Calculated properties

Task: estimate the PBEsol result for Sr2PtSn6 (P-3m1, #164).
Answer: density of states within about 0.2 eV of the Fermi level 0.465 states/eV per atom

Q: What does optB86b-vdW give for the (001) surface of Ir2Si (Pnma) (15.3 Å film)?
A: The density of states within about 0.2 eV of the Fermi level is 0.560 states/eV per atom.

Q: What does SevenNet-0 (machine-learned potential) give for a Br-for-Se substitution (Br_Se) (site 2 of 2) in Mo4SSe2Te5 (Cm, #8) (substitution level 1/4) (remark: doubtful: it includes the strain energy of another functional's geometry)?
A: The substitution energy is 0.46 eV.

Q: What does PBEsol give for MnFe2CoPt2 (P4mm) (remark: doubtful)?
A: The volume is 12.3 Å³ per atom.

Q: What does HSE06 give for the (110) surface of YbPtSb (F-43m) (9.2 Å film) (remark: doubtful: it includes the strain energy of another functional's geometry)?
A: The surface energy is 0.75 J/m².

Q: What does r2SCAN+SOC give for YbHg(110) (Pm-3m, #221) (15.6 Å thick film) (remark: doubtful)?
A: The density of states within about 0.2 eV of the Fermi level is 4.828 states/eV per atom.

Q: What does HSE06 give for Ca3Ni2Ga3(010) (C2/m, #12) (10.2 Å thick film)?
A: The work function is 3.48 eV.

Q: What does PBEsol give for a neutral P antisite on the Sb site (P_Sb) in Al6P2As3Sb (P3m1, #156) (simulation box of 48 atoms)?
A: The theoretical widest gap near the Fermi level is 0.775 eV and the theoretical gap between filled and empty levels is 0.775 eV.